DFT results

Calculations on hexagonal TiNbAlC in P-6m2 (+1.6% equibiaxial strain in (0001)) with r²SCAN yield a strain perpendicular to the (0001) plane of -1.066 %.
Calculations on GeSiN2 in R3m (-2% biaxial strain in the (0001) plane) with PBE+D3(BJ) yield a strain perpendicular to the (0001) plane of -0.035 %.
Calculations on trigonal magnesium orthogermanate in P-3m1 (+0.5% equibiaxial strain in (0001)) with GGA-PBE yield a strain perpendicular to the (0001) plane of -0.177 %.
Calculations on trigonal In6Sb5N in P31m (-1.2% equibiaxial strain in (0001)) with r²SCAN yield a strain perpendicular to the (0001) plane of 0.627 %.
With GGA-PBE, we obtain for rhombohedral SrCaNCl in R3m (+2.4% equibiaxial strain in (0001)) a strain perpendicular to the (0001) plane of -1.251 %.
With r2SCAN+rVV10, we obtain for trigonal WMo3SeTe7 in P3m1 (-0.75% equibiaxial strain in (0001)) a strain perpendicular to the (0001) plane of 0.379 %.
Calculations on trigonal NbMoN2 in P-3m1 (-0.8% equibiaxial strain in (0001)) with GGA-PBE yield a strain perpendicular to the (0001) plane of 0.381 %.
With GGA-PBE, we obtain for rhombohedral CdMg4S4Te in R3m (-2% equibiaxial strain in (0001)) a strain perpendicular to the (0001) plane of 1.587 %.
With GGA-PBEsol, we obtain for rhombohedral CaHfAs2 in R-3m (-1% equibiaxial strain in (0001)) a strain perpendicular to the (0001) plane of 0.861 %.
With r²SCAN, we obtain for trigonal Si3C in P3m1 (+1.6% equibiaxial strain in (0001)) a strain perpendicular to the (0001) plane of -0.461 %.
Calculations on trigonal TaWS2Se2 in P3m1 (+0.5% equibiaxial strain in (0001)) with r2SCAN+D3(BJ) yield a strain perpendicular to the (0001) plane of -0.131 %.
With PBE+D3(BJ), we obtain for trigonal VSnS2Se2 in P3m1 (+1.6% equibiaxial strain in (0001)) a strain perpendicular to the (0001) plane of -1.970 %.
Calculations on hexagonal La2VMoN4 in P-6m2 (+2% equibiaxial strain in (0001)) with GGA-PBEsol yield a strain perpendicular to the (0001) plane of -1.631 %.
With PBE+D3(BJ), we obtain for trigonal InGaS2 in P-3m1 (-0.75% equibiaxial strain in (0001)) a strain perpendicular to the (0001) plane of 0.452 %.
Calculations on rhombohedral LiCd5O3F5 in R3m (+0.5% equibiaxial strain in (0001)) with GGA-PBEsol yield a strain perpendicular to the (0001) plane of -0.555 %.
With GGA-PBEsol, we obtain for rhombohedral AgCrSeTe in R3m (+3% equibiaxial strain in (0001)) a strain perpendicular to the (0001) plane of -2.134 %.
With GGA-PBEsol, we obtain for HfWCSi in R3m (-1% biaxial strain in the (0001) plane) a strain perpendicular to the (0001) plane of 1.308 %.
Calculations on trigonal Al4TeSe2S in P3m1 (+1.5% equibiaxial strain in (0001)) with PBE+D3(BJ) yield a strain perpendicular to the (0001) plane of -0.880 %.
Calculations on rhombohedral Ti4WC5 in R-3m (+0.8% equibiaxial strain in (0001)) with GGA-PBE yield a strain perpendicular to the (0001) plane of -0.470 %.
Calculations on Ga5As3Sb2 in R3m (+1% biaxial strain in the (0001) plane) with GGA-PBE yield a strain perpendicular to the (0001) plane of -0.473 %.
Calculations on rhombohedral copper chromium disulfide in R3m (+3% equibiaxial strain in (0001)) with r²SCAN yield a strain perpendicular to the (0001) plane of -1.790 %.
Calculations on hexagonal Ti6BSi2 in P-62m (+1% equibiaxial strain in (0001)) with GGA-PBE yield a strain perpendicular to the (0001) plane of -0.819 %.
Calculations on Ge5Si3C2 in R3m (-1.5% biaxial strain in the (0001) plane) with GGA-PBEsol yield a strain perpendicular to the (0001) plane of 0.799 %.
With r²SCAN, we obtain for rhombohedral Sn2GeSi7 in R3m (+1.5% equibiaxial strain in (0001)) a strain perpendicular to the (0001) plane of -0.585 %.
Calculations on In3AlO6 in R3 (-1.2% biaxial strain in the (0001) plane) with GGA-PBEsol yield a strain perpendicular to the (0001) plane of 1.133 %.
Calculations on trigonal PdMnSbBi in P3m1 (+0.75% equibiaxial strain in (0001)) with GGA-PBEsol yield a strain perpendicular to the (0001) plane of -0.839 %.
Calculations on rhombohedral zinc metastannate in R3c (+3% equibiaxial strain in (0001)) with GGA-PBE yield a strain perpendicular to the (0001) plane of -2.609 %.
With GGA-PBEsol, we obtain for trigonal Ga3Al3As5Sb in P3m1 (-1% equibiaxial strain in (0001)) a strain perpendicular to the (0001) plane of 0.521 %.
With GGA-PBEsol, we obtain for rhombohedral HfZrSe4 in R-3m (-0.5% equibiaxial strain in (0001)) a strain perpendicular to the (0001) plane of 0.372 %.
With GGA-PBEsol, we obtain for rhombohedral NaSn2As2 in R-3m (+0.5% equibiaxial strain in (0001)) a strain perpendicular to the (0001) plane of -0.369 %.
Calculations on trigonal CdZnO2 in P3m1 (+2.4% equibiaxial strain in (0001)) with GGA-PBEsol yield a strain perpendicular to the (0001) plane of -2.528 %.
Calculations on rhombohedral Ti2Si3C5 in R3m (+1.2% equibiaxial strain in (0001)) with r²SCAN yield a strain perpendicular to the (0001) plane of -0.597 %.